First-principles data

With rev-vdW-DF2, we obtain for Ni(CH3N(CH2)CH2CH2N(CH3)CH3) adsorbed on Al/Ni-terminated NiAl(110) a shortest bond from adsorbate Ni to surface Ni of 2.35 Å, a shortest bond from adsorbate Ni to surface Al of 2.43 Å, a shortest bond from adsorbate C to surface Al of 2.07 Å, a longest Ni-N bond length within the adsorbate of 2.10 Å, a longest C-N bond length within the adsorbate of 1.50 Å and a C-C bond length within the adsorbate of 1.52 Å. With rev-vdW-DF2, we obtain for Ni(acac)2 adsorbed on Ni(111) (acac: acetylacetonate) a shortest bond from adsorbate Ni to surface Ni of 2.50 Å, a shortest bond from adsorbate C to surface Ni of 2.01 Å, a shortest bond from adsorbate O to surface Ni of 1.99 Å, a longest C-C bond length within the adsorbate of 1.51 Å, a longest Ni-O bond length within the adsorbate of 1.92 Å and a longest C-O bond length within the adsorbate of 1.38 Å. With rev-vdW-DF2, we obtain for Ni(CH3N(CH2)CH2CH(CH3)O)(dmap) adsorbed on Ni-terminated δ-Ni2Si(100) (axes b < a < c) (dmap: 1-dimethylamino-2-propoxide) a shortest bond from adsorbate Ni to surface Ni of 2.36 Å, a shortest bond from adsorbate Ni to surface Si of 2.41 Å, a shortest bond from adsorbate C to surface Ni of 2.00 Å, a shortest bond from adsorbate O to surface Si of 1.77 Å, a shortest bond from adsorbate O to surface Ni of 2.08 Å and a shortest bond from adsorbate N to surface Ni of 2.06 Å.